Simulation summary

dititanium nitride (Ti2N) (P42/mnm), O(i) migration, at the highest saddle for diffusion in three dimensions, O next to 6 Ti, host N displaced off the lattice sites; DFT-r2SCAN (remark: rough, from a coarse k-mesh); trace of the relaxation volume tensor 7.4 Å³
indium gallium zinc oxide (InGaZnO4) (P2/m), (F(i) + Sn(Ga)) complex, ordered cation arrangement, most stable geometry at each charge q; DFT-r2SCAN (remark: not checked against measurements); relaxation volume at charge +1, Fermi level at the top of the valence band 18.9 Å³; charge-state +1 relaxation volume, Fermi level pinned to the conduction band edge 22.1 Å³
diamond cubic Si (Fd-3m), B on Si's site next to In on Si's site, in its lowest form at each charge; DFT-r2SCAN (remark: the pair may not be bound); relaxation volume at charge -2, Fermi level at the top of the valence band -5.9 Å³; charge-state -2 relaxation volume, Fermi level pinned to the conduction band edge -0.3 Å³; linear strain dependence of the formation energy under in-plane biaxial tension on (001), defect charge -2, Fermi level pinned at the valence band edge 45 meV/%; rate of change of the formation energy with uniaxial-stress tensile strain along [110], q = -2, Fermi energy at the valence band edge, lowest value over orientations 15 meV/%; maximum strain derivative of the defect formation energy over orientations, uniaxial tension along [110], charge state -2, Fermi level at the VBM 28 meV/%
HfO2 (Pca21), C on O's site next to interstitial H, in its lowest form at each charge; DFT-HSE06 (remark: not checked against measurements); relaxation volume at charge +1, Fermi level at the top of the valence band 6.4 Å³; charge-state +1 relaxation volume, Fermi level pinned to the conduction band edge 7.8 Å³; linear strain dependence of the formation energy under in-plane biaxial tension on (001), defect charge +1, Fermi level pinned at the valence band edge -92 meV/%; rate of change of formation energy with axial tensile strain, stress applied along [100] only, charge +1, electron chemical potential at the valence band maximum 9 meV/%
zinc-blende gallium(III) arsenide, As(Ga), energetically preferred configuration in each charge state; DD-r2SCAN; relaxation volume at charge +2, Fermi level at the top of the valence band 6.9 Å³; charge-state +2 relaxation volume, Fermi level pinned to the conduction band edge 43.4 Å³; linear strain dependence of the formation energy under in-plane biaxial tension on (001), defect charge +2, Fermi level pinned at the valence band edge -37 meV/%; rate of change of formation energy with axial tensile strain, stress applied along [110] only, charge +2, electron chemical potential at the valence band maximum -18 meV/%
monoclinic gallia, (V(O) + Ge(Ga)) complex, energetically preferred configuration in each charge state; DFT-HSE06 (remark: not checked against measurements); relaxation volume at charge +1, Fermi level at the top of the valence band -3.0 Å³; charge-state +1 relaxation volume, Fermi level pinned to the conduction band edge 4.4 Å³; linear strain dependence of the formation energy under in-plane biaxial tension on (001), defect charge +1, Fermi level pinned at the valence band edge 77 meV/%; rate of change of formation energy with axial tensile strain, stress applied along [100] only, charge +1, electron chemical potential at the valence band maximum -58 meV/%
fcc copper, Ge(Cu); RPBE (remark: the same calculation in PBEsol missed its lab check); trace of the relaxation volume tensor 3.8 Å³; biaxial strain coefficient of the formation energy, (111) plane, tensile strain positive -39 meV/%; slope of defect formation energy vs. axial tensile strain, uniaxial stress in the [100] direction -6 meV/%
bixbyite indium sesquioxide, (C(O) + Al(In)) complex, energetically preferred configuration in each charge state; DFT-r2SCAN (remark: not checked against measurements); relaxation volume at charge +4, Fermi level at the top of the valence band 15.6 Å³; charge-state +4 relaxation volume, Fermi level pinned to the conduction band edge 37.2 Å³; lowest (most negative or least positive) strain derivative of the formation energy among defect orientations, (001) biaxial tension, charge state +4, Fermi level at the valence band maximum -233 meV/%; maximum dE_f/dε over defect orientations for biaxial tensile strain in the (001) plane, q = +4, EF at the VBM -38 meV/%; rate of change of the formation energy with uniaxial-stress tensile strain along [110], q = +4, Fermi energy at the valence band edge, lowest value over orientations -108 meV/%; maximum strain derivative of the defect formation energy over orientations, uniaxial tension along [110], charge state +4, Fermi level at the VBM 26 meV/%